Simulation summary

crystal  space group  system  theory  remark  result
[Ga(C2H8N2)(H2O)4]³⁺(aq) ⇌ [Ga(C2H8N2)(OH)(H2O)3]²⁺(aq) + H⁺(aq)  -  ligand, in any protonation state: ethylenediamine  ωB97M-V/SMD//B3LYP-D4 with 12 explicit outer waters plus a DLPNO-CCSD(T) correction found without them  the same calculation in ωB97M-V/SMD missed its lab check; the method's mean absolute error on like measurements is 1.9 log units  pKa at 25 °C 4.2
parallel bilayer of GaSe-type AlS on H-MoTe2 in AbA CaaC stacking  -  stacking notation starts at the bottom, capitals mark anions, common in-plane lattice imposed on the layers  optB86b-vdW  not checked against measurements  valence band maximum relative to the vacuum above -5.018 eV; conduction band minimum relative to the vacuum above -4.274 eV
cubic TaC  Fm-3m, cubic  sulfur atoms randomly occupying carbon lattice sites, 24% of C sites, equivalent to 12.0 per 100 total lattice sites  PBEsol  -  root-mean-square displacement of the atoms from their lattice sites 0.23 Å; largest principal strain against the perfect crystal at equal volume (in any cell, uncertain by up to 2 points) 1.1 %
NH2/α-Al2O3(0001) adsorption system, fluorinated surface with 15.3 bridging fluorine atoms/nm²  -  intact molecule, surface coverage 0.73 nm^-2  r²SCAN+rVV10  -  shortest nonbonded distance from adsorbate N to surface Al 3.31 Å; largest change in N-H bond length on adsorption 0.001 Å
gas-phase dissociative ionization e⁻ + GaMeF2 → GaMeF + F⁺ + 2 e⁻  -  -  r²SCAN-D4//ωB97X-D3(BJ)  not checked against measurements  thermochemical threshold energy at 0 K 22.93 eV
N on O's site in amorphous In-Ga-Zn oxide (In:Ga:Zn = 1:1:4)  -  at an O site originally bonded to Ga at 1.82 Å, Zn at 1.90 Å, Zn at 1.94 Å, Fermi level at the conduction band minimum, against ½N2 and ½O2  DD-PBE0  a learned potential made the glass; not checked against measurements, and a related check on crystals missed; one site in one model  formation energy (charge +1) 5.80 eV; formation energy (charge -1) 3.64 eV
gaseous SbH2(NiPr2)  -  -  PBE0-D3(BJ)  -  shortest Sb-H distance (centre to ligand) 1.714 Å; longest Sb-H distance (centre to ligand) 1.728 Å; Sb-N distance (centre to ligand) 2.025 Å; intrinsic atomic orbital charge on the central Sb 0.56 e; Bader charge on the central Sb 1.21 e
gas-phase EI fragmentation pathway SnOBr2 + e⁻ → SnBr2 + O⁺ + 2e⁻  -  -  r²SCAN-D4//ωB97X-D3(BJ)  not checked against measurements  thermochemical threshold energy at 0 K 16.24 eV
amorphous oxide with a metal composition of In:Ga:Zn = 2:2:1  -  O atom (bonded to 1 In, 2 Ga and 1 Zn at 1.92 to 2.19 Å), defect-free, melt-quenched sample 3  LAK on r²SCAN geometries  such values missed their lab check; a learned potential made the glass  quadrupole coupling C_Q of ¹⁷O 2.21 MHz
phosphosilicate glass (PSG) with P:Si = 1:8 (Si32P4O74 model)  -  one HF molecule, single-cell bottleneck in a ring containing 7 silicon and 7 oxygen atoms, center-to-nearest-atom distance 2.52 Å in the pristine glass, closest approach 1.80 Å between H and O  r²SCAN+rVV10  the glass is a bond-switching model  length of the hop over the barrier 2.7 Å; largest net move of an atom of the glass in the hop over the barrier 0.1 Å; barrier of that single hop from its shallower side (at coarser settings) 0.08 eV; barrier of that single hop from its deeper side (at coarser settings) 0.18 eV
F⁻ formation from gas-phase ZnF(OH)⁻ by neutral loss of Zn(OH)  -  -  ωB97M-V//ωB97X-D3(BJ)  not checked against measurements  dissociation energy at 0 K 2.44 eV
clean (10-10) facet of Ru  -  reaction HfCl4 → HfCl3* + Cl*, cell footprint 0.92 nm²  r²SCAN+rVV10  r2SCAN+rVV10's magnetism here may be an artefact  Hf-Cl distance at the transition state (a bond that the reaction breaks) 3.27 Å; lower bound on the transition state's imaginary frequency 69 cm-1; zero-point correction to the transition-state energy (relative to the separated reactants) 0.01 eV
process e⁻ + Si(GeH3)Cl3 → SiCl3 + GeH3⁻ (dissociative attachment, gas phase)  -  -  CCSD(T)//ωB97X-D3(BJ)  not checked against measurements  thermochemical threshold energy at 0 K 1.59 eV
substitutional N on the O site in amorphous In-Ga-O (In:Ga = 1:2)  -  charge -1, as a nitride ion, with N bonded to Ga at 1.88 Å, Ga at 1.88 Å, In at 2.19 Å, In at 2.48 Å  r2SCAN  a learned potential made the glass  highest harmonic wavenumber of the defect's atoms, with the host held 675 cm-1; Bader charge of that N -1.57 e
Ni cluster with 3 atoms on θ-TaN(0001), the next N sites being fully occupied by NH  -  lowest-energy structure lying parallel to the surface  PBEsol  an idealized termination  shortest Ni-Ni distance within the cluster 2.24 Å; shortest distance to a surface N atom 1.87 Å; net Bader charge on the cluster 0.94 e; net Hirshfeld spin moment on the cluster 2.2 μB; adhesion energy against the free cluster frozen in this shape (positive if bound) 3.51 eV
tetragonal Al3Ti  I4/mmm, tetragonal  free-standing (001) nanofilm (thickness 1.93 nm), D022 structure, 9 atomic layers, both faces Al-terminated  PBEsol on rescaled r²SCAN geometries  -  density of states at the Fermi level 0.362 states/(eV atom)
Co(CO)3(NO) on the Si-terminated (111) surface of CoSi2 precovered with 2.7 Co/nm²  -  1.12 nm² of surface per periodic cell  rev-vdW-DF2  this method missed its lab check on clean surfaces; an adsorbed state may be short-lived; it may split as it lands; it binds differently on the clean surface  change in adsorption energy from the clean surface (positive if weaker) -1.63 eV
polar orthorhombic (Pca21) ZrO2 with Sc on 6.25% of the cation sites and compensating vacancies on 1.56% of the O sites  -  (111) film at -1% biaxial strain, one quasi-random Zr30Sc2O63 cell, uniform polarization reversal with oxygen crossing the cation planes, through Pbcm  r²SCAN+rVV10  -  mean travel of the anions relative to the cations 0.695 Å; effective charge of an anion over its travel -2.01 e
transition state of the gas-phase ligand exchange Zn(CH3)2 + Zn(C2H5)2 → Zn(C2H5)(CH3) + Zn(C2H5)(CH3)  -  reaction path with spin multiplicity 1  ωB97X-D3(BJ)  -  Zn-C distance (longer forming bond) 2.23 Å; Zn-C Mayer bond order (longer forming bond) 0.44
the reaction TiF* → Ti* + F* on Al-terminated γ-TiAl(110)  -  -  harmonic transition-state theory on r²SCAN+rVV10//rev-vdW-DF2  the same calculation in rev-vdW-DF2 missed its lab check on barriers; the energy of spin polarization is rev-vdW-DF2's; the slab's lower magnetic state isn't used  log10 of the forward rate constant in s⁻¹ (200 °C) -0.5; log10 of the forward rate constant in s⁻¹ (300 °C) 1.7; log10 of the forward rate constant in s⁻¹ (400 °C) 3.3; log10 of the backward rate constant in s⁻¹ (300 °C, per site at unit coverages) 10.0
a-HfO2 with an OH site density of 6.7 sites/nm²  -  reaction O-H* + Hf(OtBu)4 → O-Hf(OtBu)3* + tBuOH (Hf(OtBu)4 = tetrakis(tert-butoxo)hafnium) at a full inhibitor layer of (dimethylamino)trimethylsilane (bound by SiMe3(NMe2) + H* → SiC3H9* + C2H7N; 2.5 per nm²), cell footprint 1.19 nm²  r²SCAN+rVV10  a surface atom is drawn up, over an unknown barrier; one patch of a glass that a learned potential made  Bader charge of the reacting H atom at the transition state 0.61 e; Bader charge of the reacting Hf atom at the transition state 2.68 e
polar o-ZrO2 with 3.12% of the cations replaced by Sr and 1.56% of the O sites left vacant as compensation  -  (111)-oriented film at 0% epitaxial strain, biaxial, one Zr31SrO63 special quasirandom structure, uniform switching in which polar layers become spacers and vice versa  LDA  the same calculation in r2SCAN+rVV10 missed its lab check; real films switch at far lower fields  intrinsic coercive field from the path's steepest slope (forward) 8.8 MV/cm; intrinsic coercive field from the path's steepest slope (backward) 6.8 MV/cm
reaction SiCl* + H* → HCl* + Si* on Si-terminated ZrSi2(021) (axes c < a < b)  -  -  rev-vdW-DF2  -  Si-Cl distance in the transition state (breaking bond) 2.64 Å; Cl-H distance in the transition state (forming bond) 1.49 Å; magnitude of the transition state's imaginary frequency (rigid slab) 404 cm-1; net Bader charge on the adsorbate in the transition state -0.30 e; zero-point correction to the forward barrier -0.09 eV
gaseous AlMe2Cl  -  name: chlorodimethylaluminium (DMAC)  ωB97X-D3(BJ)  -  Al-C distance (center to ligand) 1.941 Å; Al-Cl distance 2.112 Å; C-Al-C angle 127 degrees; C-Al-Cl angle 116 degrees